Calculated properties

Calculations on hexagonal B1 C1 Na1 [P6_3/mmc] (-1.5% biaxial strain in the (0001) plane) with PET-OMat-S (machine-learned potential) yield an energy relative to the unstrained cell of 7.662 meV/atom and a mean in-plane stress, positive in tension of -8.831 GPa.

Calculations on zinc telluride (+3% shear strain between [001] and [110]) with DFT (PBEsol) yield an energy relative to the unstrained cell of 2.534 meV/atom and a shear stress of 0.970 GPa.

With SOGGA, we obtain for SnSi6C [Pm] (-1.5% biaxial strain in the (100) plane) an energy relative to the unstrained cell of 6.063 meV/atom and a mean in-plane stress, positive in tension of -3.613 GPa.

With DFT (r2SCAN), we obtain for weberite-type La3TaO7 (-2% uniaxial strain along [010]) an energy relative to the unstrained cell of 2.755 meV/atom and a uniaxial stress, positive in tension of -2.973 GPa.